Crystal & Space group & System & Theory & Remark & Result \\
\hline
NbS2H & R3m & - & r2SCAN+D3(BJ) & - & CBM effective mass 0.72 mₑ \\
AlCu2FeO4 & P-3m1, no. 164 & - & r2SCAN & - & calculated energy gap 0.42 eV \\
Pt4Rh & - & thin (110)-oriented layer, approximately 9 Å thick, {210} in cubic notation, with nickel replacing the outermost platinum & PBEsol+SOC & - & calculated energy gap 0.00 eV \\
A15 niobium-tin & Pm-3n, no. 223 & Sr_Nb, 1/24 substitution & HSE06 & - & energy of substitution 3.20 eV \\
InAl3P2Sb2 & P3m1 & (11-20) surface, 10.4 Å film & HISS+SOC & - & calculated energy gap 1.72 eV \\
(0001) CrIr3 surface & P63/mmc, no. 194 & 6.4 Å slab & PBEsol & - & surface energy γ 2.87 J/m^2 \\
MoO8Sr4V & Cmmm, no. 65 & neutral v_O (next to 1 V), 28 atoms/cell & WC & - & electronic density of states near the Fermi level (within about 0.4 eV) 0.380 states/eV per atom; spin polarization around the Fermi energy 11.01 %; total spin moment per cell 4.04 Bohr magnetons; maximum atom-resolved spin moment 1.209 Bohr magnetons \\
(100) K2NaNbSe4 surface & I-42m, no. 121 & 8.0 Å slab & PBEsol & doubtful: the cells may differ in a second way, such as a distortion that only some of them made, so their differences needn't come from the stated change & calculated energy gap 1.76 eV \\
(001) Br4I2K2Ti surface & C2/m, no. 12 & 12.5 Å slab & PBEsol & - & calculated energy gap 1.26 eV \\
InSe & Pmmn & Sn substituting for In (6-fold site), 1 in 12 & r2SCAN & - & electronic density of states near the Fermi level (within about 0.4 eV) 0.158 states/eV per atom \\
InCu3Ga4O8 & Pmm2 & neutral Ga vacancy (site 1 of 2), 32-atom cell & PBEsol & doubtful & total spin moment per cell 0.241 Bohr magnetons; maximum atom-resolved spin moment 0.040 Bohr magnetons \\
Hf3Se2 & I4/mmm & sheet, 1 layer & PET-OMat-S (machine-learned potential) & doubtful: it includes the strain energy of another functional's geometry & E_f -0.89 eV per atom \\